Simulation summary

We ran a mean-field microkinetic model on rev-vdW-DF2 (worse than guessing on published processes) on thermal ALD of Rh on Rh(111) using Rh(EtCp)(COD) followed by NH3 (doses: 10 Pa for 2 s then 100 Pa for 10 s, with 5 s purges, cod: 1,5-cyclooctadiene) (remark: this model missed its lab check; the model has no sink for the precursor's carbon, so any that stays limits growth; self-limited growth, with solid C favoured) and found that its net Rh growth per cycle (400 °C) is 0.96 atoms/nm².
We ran a mean-field microkinetic model on rev-vdW-DF2 (worse than guessing on published processes) on thermal ALD of RhSi on Si-terminated MnP-type RhSi(011) (axes b < a < c) from RhH(PF3)4, then SiH3N(CH3)2 (doses: 10 Pa for 2 s then 100 Pa for 10 s, with 5 s purges) (remark: this model missed its lab check; growth from the precursor alone may be false; saturation is unsure, as dense layers rebuild the surface; no growth of RhSi, with solid SiC favoured; that may be false, as this functional puts deposition too far uphill) and found that its net Rh growth per cycle (100 °C) is 0.00 atoms/nm² and its net Si growth per cycle (100 °C) is 0.00 atoms/nm².